H2* dissociation to 2 H* on CoSi(100) (Co/Si termination, 17.9 H/nm² precoverage), simulation cell of 1.17 nm² in the surface plane by rev-vdW-DF2 (remark: getting through the layer probably has a higher barrier) => H···H distance in the TS, breaking bond 1.30 Å, ν‡ (magnitude of the imaginary frequency, fixed slab) 687 cm^-1, q_ads(TS), net Bader charge -0.23 e, zero-point energy contribution to the forward activation barrier 0.01 eV
the reaction H2* → 2 H* on Ir(211) precovered with 2.2 (EtCp) per nm², 1.82 nm² cell by rev-vdW-DF2 (remark: the saddle is mainly another motion than the bond's breaking) => H···H distance in the TS, breaking bond 0.78 Å, ν‡ (magnitude of the imaginary frequency, fixed slab) 386 cm^-1, q_ads(TS), net Bader charge -0.02 e, zero-point energy contribution to the forward activation barrier 0.01 eV